## LiGa3As2Te2 in P-4m2
hybrid DFT (HSE06) results
calculated bandgap: 1.4 eV

## rhombohedral Na1 Se8 V6 in No. 148
r2SCAN+rVV10 results
volume per atom: 20 A^3/atom

## La2MgBi2 in I4/mmm
DFT (r2SCAN) results
calculated density: 7.27 g cm⁻³
E_hull (compound itself excluded from the hull): 75 meV per atom
cohesive energy: 3.80 eV/atom
total density of states (TDOS) at EF: 0.46 per eV per atom

## trigonal Mg4 O9 Ta2 in No. 158
DFT (r2SCAN) results
magnetization M: 0.0 Bohr magnetons per atom

## tetragonal Bi3 La4 Te1 in No. 139
DFT (r2SCAN) results
G-modulus: 30 GPa
elastic modulus (E): 76 GPa

## tetragonal B2 Nb1 Ta2(201) in No. 127, slab: large
DFT (r2SCAN) results
r²SCAN ΔE_ads(F): -2.374 eV

## AuInTe2 in I-42d, (101) surface
r2SCAN+rVV10 results
remark: perhaps lowered by a distortion
surface energy σ: 0.3 J/m2

## hexagonal B1 Nd1 Pt2 in No. 180, H interstitial (Hᵢ)
DFT (r2SCAN) results
remark: 4f moments left out
H binding energy (one added atom): -0.44 eV
volume occupied by a single inserted H atom: 3.8 Å³
H-induced change in net cell magnetic moment (one atom added): 0.00 μ_B

## hexagonal B1 C1 Sc1(101̄3) in No. 194
DFT (r2SCAN) results
surface energy σ: 2.2 J/m2

## Na2SnTeO6 in P21/c, (11-3) surface
DFT (r2SCAN) results
surface energy σ: 1.4 J/m2

## orthorhombic Ba1 Br1 I1 in No. 62
r2SCAN+rVV10 results
separation between the STH level and the top of the valence band: 1.43 eV
hole self-trapping energy: 0.396 eV

## Cs2CuNbSe4 in Fddd
r2SCAN+rVV10 results
formation energy: -1.2 eV/atom

## orthorhombic Ge3 La1 Ni5 in No. 63
DFT (r2SCAN) results
G-modulus: 53 GPa
elastic modulus (E): 142 GPa

## rhombohedral Ba3 O8 Tc2 in No. 166
DFT (r2SCAN) results
formation energy: -2.4 eV/atom

## monoclinic Cd1 Pt6 Zn3 in No. 11
DFT (r2SCAN) results
G-modulus: 59 GPa
elastic modulus (E): 162 GPa

## monoclinic Hf1 O8 W2 in No. 15, gap: HSE06, wavelength: 589, thickness: 500
an independent-particle absorption spectrum (r2SCAN, shifted to HSE06's gap) results
calculated blueshift of the optical absorption onset from the electronic band gap: 0.18 eV
index of refraction n for 589 nm light: 2.12
birefringence value (Δn) at λ = 589 nm: 0.142